Calculated properties

When Hf₀.₅Zr₀.₅O₂ (polar orthorhombic, Pca2_1) co-doped with Ga on 3.12% and Sc on 3.12% of cation sites, with charge-compensating vacancies on 1.56% of the O sublattice (fully relaxed at zero stress, one Hf₁₅Zr₁₅GaScO₆₃ special quasirandom structure, uniform switching path that exchanges the polar and spacer layers) is calculated with DFT-PBEsol (remark: the same calculation in r2SCAN+rVV10 missed its lab check; another path to the same state is lower; real films switch at far lower fields), the forward intrinsic coercive field (maximum-slope estimate from the switching path) is 16.6 MV/cm and the intrinsic coercive field from max. dE/dP along the path, backward switching is 13.0 MV/cm.
We ran scalar-relativistic r2SCAN on the Mg + Mn system (two neutral atoms in free space) (lowest state found, referenced to the free atoms) (remark: not checked against measurements) and found that its interaction energy at a separation of 0.45 Å is 842.7 eV, its interaction energy at a separation of 0.5 Å is 617.1 eV, its interaction energy at a separation of 0.6 Å is 358.0 eV, its interaction energy at a separation of 0.7 Å is 225.6 eV, its interaction energy at a separation of 0.8 Å is 147.4 eV and its interaction energy at a separation of 0.9 Å is 95.60 eV.
We ran r2SCAN+rVV10//rev-vdW-DF2 on the (0001) surface of Pd2Si in P-62m (outer planes as cut: Pd3Si2/Pd3Si/Pd3Si2/Pd3Si at depths of 0.0/1.7/3.5/5.2 Å) (remark: not checked against measurements) and found that its specific surface energy (at mid-range chemical potentials) is 1.8 J m-2.
When atomic Cl adsorbed on fluorinated anatase TiO2(001), with 4.7 terminal F per nm² (surface coverage 0.78 /nm²) is calculated with HSE06-D3//r2SCAN+rVV10 (remark: not checked against measurements; distant slab atoms move, so it may depend on the cell's size; the real surface's reconstruction is left out), the binding energy to the surface (negative if bound) is -0.44 eV and the E_ads (vs. ½ Cl₂) is 0.87 eV.
When the 12 non-hydroxyl O atoms (those within 4 Å of the defect) at interstitial H (charge +1; as a hydroxyl; nearest metals Zn at 2.4 Å, Zn at 2.6 Å, In at 2.7 Å, In at 2.7 Å and In at 2.8 Å) in amorphous oxide with a metal composition of In:Ga:Zn = 2:2:1 is calculated with DFT (r2SCAN) (remark: not checked against measurements; a learned potential made the glass; without the cell's charged background, about 0.2 eV higher per unit of positive charge), the average O 1s XPS binding-energy shift (initial-state approximation, referenced to the same atoms without the defect) is 0.11 eV.
We ran RPBE ΔSCF on r2SCAN+rVV10 geometries on a surface Rh atom (bonded to 9 Rh, and to C of the adsorbate; 0.1 Å above the adsorbate-free surface's top heavy atom; one of 2 alike) beside reacted CH2 (split into CH (on Rh) and H (on Rh)) on pristine Rh(111) (at a coverage of 1.01/nm²) (remark: other products may be lower) and found that its Rh 3d5/2 core-level binding energy relative to EF (calibrated against one experimental peak) is 307.10 eV and its binding energy offset of the rhodium 3d5/2 photoemission peak from the substrate's own peak is -0.12 eV.
When an O atom (bonded to 2 Ga and 1 Zn; 3.94 Å from the defect) at an O vacancy (charge 0; the missing O was bonded to 1 Ga and 3 Zn; nearest metals Zn at 1.5 Å, Zn at 1.6 Å, Zn at 1.6 Å, Ga at 2.7 Å and In at 3.5 Å) in amorphous oxide with a metal composition of In:Ga:Zn = 1:2:1 is calculated with DFT (r2SCAN) (remark: such values missed their lab check; a learned potential made the glass), the C_Q (e²qQ/h) of ¹⁷O is 5.38 MHz and the η (EFG) is 0.70.
When the Rb + Zr system (two neutral atoms in free space) (lowest electronic state found, head-on collision, vs. center-of-mass energy) is calculated with scalar-relativistic MP2 (remark: not checked against measurements), the distance of closest approach r0 at E = 1000 eV is 0.639 Å and the distance of closest approach r0 at E = 3000 eV is 0.459 Å.
We ran B2GP-PLYP-D3(BJ)//ωB97X-D3(BJ) on the gas-phase electron-impact dissociative ionization e + WH₂Cl₄ → WHCl₄⁺ + H + 2e (remark: not checked against measurements) and found that its thermochemical threshold at 0 K is 9.97 eV.
When a surface O atom (bonded to H and 2 Zn; donating an H bond to O; 0.2 Å above the adsorbate-free surface's top heavy atom; one of 2 alike) beside the adsorbed product of the step O-ZnEt* + H2O → O-Zn(OH)* + C2H6 (earlier: ZnEt2 binds at O-H and loses Et as C2H6) on hydroxylated wurtzite ZnO(0001) (5.6 bridging OH/nm²) (at a coverage of 0.92/nm²) is calculated with PBEsol ΔSCF on r2SCAN+rVV10 geometries (remark: its lab check passed, but had no case like this; the slab has an unscreened polarization field; the slab's own field lowers the top's lines by roughly 0.2 eV against the substrate's; the product may have lower forms), the O 1s core-level binding energy (CLBE, from the surface's pre-adsorption vacuum level, aligned to one measured peak) is 534.08 eV and the binding energy offset of the oxygen 1s photoemission peak from the substrate's own peak is 0.56 eV.
When the symmetrical tilt grain boundary (11-21)[1-100] in hcp titanium is calculated with RPBE (remark: the same calculation in r2SCAN missed its lab check; a lower structure may exist; may depend on the cell's size), the grain boundary energy per unit area is 0.292 J m-2.
When the initial uptake of MoO2Cl2 after the inhibitor 3-hexyne (100 Pa; a layer with a one-molecule gap in each cell wherever it stays) on bare Co(0001) as against amorphous HfO₂ with 6.7 × 10¹⁴ OH/cm² (P_prec = 10 Pa) is calculated with transition-state theory on r2SCAN+rVV10 (no better than guessing on published processes) (remark: this method missed its lab check on sticking probabilities; first steps on ideal surfaces, not a film's selectivity; one patch of a glass that a learned potential made; this approach missed its lab check on selectivity; uptake on Co(0001) may be too high), the log10 uptake rate on Co(0001) minus log10 uptake rate on HfO₂ at 250 °C is 0.0 and the log10 uptake rate on Co(0001) minus log10 uptake rate on HfO₂ at 400 °C is 0.0.
We ran harmonic transition-state theory on optB88-vdW//rev-vdW-DF2 on the loss of CH₃CH(CH₂)CH₃ from Ti(CH₃CH(CH₂)CH₃)Br₃* to form TiBr₃* + CH₃CH(CH₂)CH₃* on γ-TiAl(110) (Al-terminated) (remark: the same calculation in rev-vdW-DF2 missed its lab check on barriers) and found that its 200 °C forward rate constant, log10(k/s⁻¹) is 8.8, its 300 °C forward rate constant, log10(k/s⁻¹) is 9.5, its 400 °C forward rate constant, log10(k/s⁻¹) is 10.0 and its log10 of the reverse rate coefficient in s⁻¹ per surface site at 300 °C, for unit coverages of the reacting species is 9.8.
We ran LAK on r2SCAN geometries on an O atom (bonded to 2 Ga; 3.91 Å from the defect) at interstitial H (charge +1; as a hydroxyl; nearest metals Ga at 2.4 Å, Zn at 2.5 Å, Zn at 2.5 Å, Zn at 2.6 Å and Zn at 2.8 Å) in amorphous gallium-zinc oxide (1:2 Ga:Zn) (remark: such values missed their lab check; a learned potential made the glass; includes a lasting rearrangement of the glass; the sign means little, as η is near 1) and found that its C_Q (e²qQ/h) of ¹⁷O is 4.24 MHz.
We ran r2SCAN+rVV10 on one Ag atom on free-standing monolayer 1H-MoS2 with Nb in place of one Mo (at the transition state for passing through) and found that its shortest silver–niobium distance is 2.91 Å and its E_def(sheet) is 6.85 eV.
We ran r2SCAN+rVV10 on a gain peak (mostly the scissor of CH2 bonded to C and Si) in the infrared difference spectrum (after less before, reacting groups only, field normal to the surface, 20 cm-1 line width) of the step O-H* + Si(nPr)Cl3 → O-Si(nPr)Cl2* + HCl on Q³ α-cristobalite SiO₂(101) surface (4.9 SiOH nm⁻²) (1.6 nm² per periodic cell) (remark: not checked against measurements; the product may have lower forms) and found that its gain in integrated IR intensity per cell, taken as that of one line of matching height is 3.1 km/mol.
We ran PBE0-D3(BJ)//ωB97X-D3(BJ) on the gas-phase electron-impact ion-pair formation C₄H₂ + e⁻ → C₂H⁺ + C₂H⁻ + e⁻ (parent molecule: butadiyne) (remark: not checked against measurements) and found that its thermochemical threshold at 0 K is 15.69 eV.
We ran DFT (r2SCAN) on an In atom (bonded to 6 O; to 5 O without the defect; 3.14 Å from the defect) at interstitial H (charge -1; as a hydroxyl; nearest metals Ga at 2.3 Å, Zn at 2.4 Å, Zn at 2.5 Å, Ga at 2.6 Å and In at 2.8 Å) in amorphous oxide with a metal composition of In:Ga:Zn = 1:1:2 (remark: such values missed their lab check, which had only other elements; a learned potential made the glass; metals trap two of the electrons, and in HSE06 such forms are almost never as stable as charge +1; includes a lasting rearrangement of the glass; the sign means little, as η is near 1) and found that its ¹¹⁵In quadrupolar coupling constant C_Q is -152 MHz and its η (EFG) is 0.97.
We ran ωB97M(2)//PBE0-D3(BJ) on the gas-phase reaction BCl3(NH3) → BCl3 + NH3 (remark: this method missed its lab check) and found that its DH_298 (bond dissociation enthalpy) is 100.8 kJ mol⁻¹.
When the ligand transfer F* + HCl → Cl* + HF, which hands Cl to a top Zr atom (originally bonded to 5 F and 3 O) on fluorinated monoclinic ZrO2(-111), with 18.0 F per nm² (1.33 nm² cell) is calculated with RPBE//r2SCAN+rVV10 (remark: not checked against measurements; the ligand ends on another atom; the starting site has a lower form; the surface is metastable, as it has a lower form), the ΔE (separated reactants → separated products) is 0.67 eV.
When a nearest-neighbor V_As–N_As pair in gallium arsenide (charge 0, spin 1/2, about C1 symmetry, nucleus: Ga with 4 As at 2.45 to 2.46 Å, 4.08 Å from the atom with the most spin) is calculated with hybrid DFT (HSE06) (remark: this charge is never the stable one; the isotropic part lacks core polarization), the smallest-magnitude principal value of the ⁶⁹Ga hyperfine tensor is 70.9 MHz, the ⁶⁹Ga principal hyperfine coupling constant (second largest in magnitude) is 72.5 MHz and the gallium-69 hyperfine parameter along the principal axis of strongest coupling is 86.5 MHz.
We ran r2SCAN+rVV10 on Pt(MeCp)Me3 adsorbed on TiN(111), with a full layer of O in the places of the next N (molecular adsorption, coverage 1.08 nm⁻²) (remark: an idealized termination; a bond of the surface opens) and found that its deformation energy of the surface is 1.62 eV, its molecular deformation energy on adsorption is 0.24 eV, its interaction term of the adsorption energy, with adsorbate and surface in their deformed geometries is -2.53 eV and its ΔEc,nl on adsorption (nonlocal dispersion term) is -0.58 eV.
When atomic H adsorbed on Ir(111) precovered with 15.5 Si per nm² (1.61 nm² cell) is calculated with r2SCAN+rVV10//rev-vdW-DF2 (remark: the same calculation in rev-vdW-DF2 missed its lab check on clean surfaces), the formation energy relative to H₂(g) is -0.21 eV.
When tetragonal ditungsten boride in I4/mcm, #140 is calculated with RPBE//rev-vdW-DF2 (remark: not checked against measurements), the Gibbs formation energy at 200 °C, harmonic phonons is -0.282 eV/atom, the Gibbs formation energy at 300 °C, harmonic phonons is -0.285 eV/atom and the Gibbs formation energy at 400 °C, harmonic phonons is -0.288 eV/atom.